DFT results

Fe4Pt4NiPd3 (space group P1)
functional: PBE
net magnetization: 1.3 μ_B/atom

Na3AuO (space group Pm-3m)
functional: SevenNet-l3i5+D3(BJ) (machine-learned potential)
mean atomic volume: 19 A^3/atom

AgPdAl2 (110) (space group Fm-3m), slab thickness = 8.9 Å
functional: PBE
work function Φ: 4.5 eV

In5Al2P6As (space group Imm2), Sn dopant on an In site (Sn_In) (site 3 of 5), 20% Sn-doped
functional: PBE
a-axis length: 4.170 Å
cell parameter along the b axis: 4.193 Å
unit-cell parameter c: 40.95 Å
avg. dopant–NN distance (4 neighbors): 2.593 Å
ΔV/V (per-atom volumes): 1.782 %

Ni2GeSi (010) (space group P2_1/m), slab thickness = 6.8 Å
functional: SevenNet-0 (machine-learned potential)
surface energy: 1.3 J m⁻²

ThCr2Si2-type SrCo2P2 (101) (space group I4/mmm), slab thickness = 10.6 Å
functional: WC
DOS near E_F (about ±0.2 eV): 0.655 states/eV per atom

Mg (space group R-3m), neutral vacancy (v_Mg) (site 1 of 2), 27-atom cell, chemical potentials of the pure elements
functional: MACE-MPA-0 (machine-learned potential)
defect formation energy: 0.8 eV

alpha-cristobalite SiO2 (001) (space group P4_12_12), slab thickness = 8.7 Å
functional: r²SCAN+D3(BJ)
IP: 8.5 eV
experimental value: SiO2 (amorphous): ionisation energy = 9.4 eV

L12 Ni3Ga (111), slab thickness = 6.2 Å
functional: PBE
average nearest-neighbor distance ⟨d_NN⟩: 2.490 Å
slab thickness d between the centres of the outermost atoms: 4.303 Å
minimum distance between any two atoms: 2.479 Å

KAlTi2O6 (110) (space group Amm2), slab thickness = 4.3 Å
functional: MACE-MPA-0 (machine-learned potential)
surface energy: 0.5 J m⁻²

Zn3S2Se (space group Imm2), (010) surface, 17.3 Å film
functional: r2SCAN
IP: 6.0 eV

As2Sb2SeS2Te3 (space group P-1)
functional: PET-OMat-S+D3(BJ) (machine-learned potential)
bulk modulus B_0: 32 GPa

Bi3Sb3Se4Te5 (space group Cm), two-dimensional structure, 2L
functional: r²SCAN+D3(BJ)-ATM
remark: doubtful
IP: 5.0 eV

SnGe3Si2N8 (space group Pm), neutral missing N atom (v_N) (site 2 of 8), supercell of 28 atoms
functional: PBE
calculated maximum gap around the Fermi energy: 0.762 eV
calculated E_LUMO − E_HOMO: 0.000 eV

Mg2CdZnO4 (space group P3m1)
functional: r2SCAN
calculated maximum gap around the Fermi energy: 1.394 eV
calculated E_LUMO − E_HOMO: 1.394 eV

TeMoO6 (space group P4/mmm)
functional: PET-MAD-S 1.6 (machine-learned potential)
mean atomic volume: 14 A^3/atom